Computed values

wurtzite MgSe in P63mc was studied in G0W0@r2SCAN (with r2SCAN's spin-orbit coupling added), where its calculated direct QP gap (G₀W₀+SOC) equals 4.51 eV and its calculated G0W0+SOC direct–fundamental gap difference equals 0.00 eV.
Pb3GeO5 in P21, No. 4 was studied in G0W0@r2SCAN (with r2SCAN's spin-orbit coupling added), where its calculated direct QP gap (G₀W₀+SOC) equals 3.66 eV and its calculated G0W0+SOC direct–fundamental gap difference equals 0.03 eV.
Mg2Zn3SeS4 in Cm, No. 8 was studied in G0W0@r2SCAN (with r2SCAN's spin-orbit coupling added), where its calculated direct QP gap (G₀W₀+SOC) equals 3.80 eV and its calculated G0W0+SOC direct–fundamental gap difference equals 0.00 eV.
La3BiO7 in Cmcm, No. 63 was studied in G0W0@r2SCAN (with r2SCAN's spin-orbit coupling added), where its calculated direct QP gap (G₀W₀+SOC) equals 3.54 eV and its calculated G0W0+SOC direct–fundamental gap difference equals 0.28 eV.
(NH4)2C4O6N8·2H2O in P-1 was studied in G0W0@r2SCAN, where its calculated direct QP gap (G₀W₀+SOC) equals 3.88 eV and its calculated G0W0+SOC direct–fundamental gap difference equals 0.14 eV.
Within G0W0@r2SCAN (with r2SCAN's spin-orbit coupling added), TlScZrSe5 in Cmcm is found to have a calculated direct QP gap (G₀W₀+SOC) of 1.46 eV and a calculated G0W0+SOC direct–fundamental gap difference of 0.02 eV.
Rb2Mo(O2)4 (rubidium tetraperoxomolybdate(VI)) in P21/c, No. 14 was studied in G0W0@r2SCAN (with r2SCAN's spin-orbit coupling added), where its calculated direct QP gap (G₀W₀+SOC) equals 4.58 eV and its calculated G0W0+SOC direct–fundamental gap difference equals 0.07 eV.
rock salt cadmium sulphide in Fm-3m, No. 225 was studied in G0W0@r2SCAN (with r2SCAN's spin-orbit coupling added), where its calculated direct QP gap (G₀W₀+SOC) equals 2.86 eV and its calculated G0W0+SOC direct–fundamental gap difference equals 1.50 eV.
Within G0W0@r2SCAN (with r2SCAN's spin-orbit coupling added), Al2TeSe2 in I41md is found to have a calculated direct QP gap (G₀W₀+SOC) of 4.07 eV and a calculated G0W0+SOC direct–fundamental gap difference of 0.06 eV.
Cs3CdTe3 in P-1, No. 2 was studied in G0W0@r2SCAN (with r2SCAN's spin-orbit coupling added), where its calculated direct QP gap (G₀W₀+SOC) equals 2.56 eV and its calculated G0W0+SOC direct–fundamental gap difference equals 0.05 eV.
Within G0W0@r2SCAN (with r2SCAN's spin-orbit coupling added), MgCdZn2S4 in I-4, No. 82 is found to have a calculated direct QP gap (G₀W₀+SOC) of 3.70 eV and a calculated G0W0+SOC direct–fundamental gap difference of 0.00 eV.
CaCd2Te3 in Cc was studied in G0W0@r2SCAN (with r2SCAN's spin-orbit coupling added), where its calculated direct QP gap (G₀W₀+SOC) equals 2.41 eV and its calculated G0W0+SOC direct–fundamental gap difference equals 0.00 eV.
SrSnS3 in Pnma, No. 62 was studied in G0W0@r2SCAN (with r2SCAN's spin-orbit coupling added), where its calculated direct QP gap (G₀W₀+SOC) equals 2.13 eV and its calculated G0W0+SOC direct–fundamental gap difference equals 0.30 eV.
CsCdAuS2 in Cmme was studied in G0W0@r2SCAN (with r2SCAN's spin-orbit coupling added), where its calculated direct QP gap (G₀W₀+SOC) equals 3.67 eV and its calculated G0W0+SOC direct–fundamental gap difference equals 0.14 eV.
Within G0W0@r2SCAN (with r2SCAN's spin-orbit coupling added), Hg2MoO3(SeO3) in Pbcm, No. 57 is found to have a calculated direct QP gap (G₀W₀+SOC) of 3.78 eV and a calculated G0W0+SOC direct–fundamental gap difference of 0.27 eV.
Within G0W0@r2SCAN (with r2SCAN's spin-orbit coupling added), Ga3AsTeSe2 in Cm, No. 8 is found to have a calculated direct QP gap (G₀W₀+SOC) of 1.13 eV and a calculated G0W0+SOC direct–fundamental gap difference of 0.00 eV.
Mg2Sn2SbP3 in C2, No. 5 was studied in G0W0@r2SCAN (with r2SCAN's spin-orbit coupling added), where its calculated direct QP gap (G₀W₀+SOC) equals 1.67 eV and its calculated G0W0+SOC direct–fundamental gap difference equals 0.00 eV.
Within G0W0@r2SCAN (with r2SCAN's spin-orbit coupling added), La6WO12 in R-3, No. 148 is found to have a calculated direct QP gap (G₀W₀+SOC) of 4.95 eV and a calculated G0W0+SOC direct–fundamental gap difference of 0.00 eV.
HgCd2Te3 in Cc was studied in G0W0@r2SCAN (with r2SCAN's spin-orbit coupling added), where its calculated direct QP gap (G₀W₀+SOC) equals 0.79 eV and its calculated G0W0+SOC direct–fundamental gap difference equals 0.00 eV.
MgCd2Se3 in Imm2, No. 44 was studied in G0W0@r2SCAN (with r2SCAN's spin-orbit coupling added), where its calculated direct QP gap (G₀W₀+SOC) equals 2.44 eV and its calculated G0W0+SOC direct–fundamental gap difference equals 0.00 eV.
ZrMo2O8 in C2/c was studied in G0W0@r2SCAN (with r2SCAN's spin-orbit coupling added), where its calculated direct QP gap (G₀W₀+SOC) equals 4.89 eV and its calculated G0W0+SOC direct–fundamental gap difference equals 0.10 eV.
Within G0W0@r2SCAN (with r2SCAN's spin-orbit coupling added), ZnAl2GeN4 in I-42m is found to have a calculated direct QP gap (G₀W₀+SOC) of 4.61 eV and a calculated G0W0+SOC direct–fundamental gap difference of 0.02 eV.
anti-Ruddlesden–Popper Ca4Bi2O was studied in G0W0@r2SCAN (with r2SCAN's spin-orbit coupling added), where its calculated direct QP gap (G₀W₀+SOC) equals 1.72 eV and its calculated G0W0+SOC direct–fundamental gap difference equals 0.27 eV.
CaSnO3 in Pnma was studied in G0W0@r2SCAN (with r2SCAN's spin-orbit coupling added), where its calculated direct QP gap (G₀W₀+SOC) equals 4.89 eV and its calculated G0W0+SOC direct–fundamental gap difference equals 0.11 eV.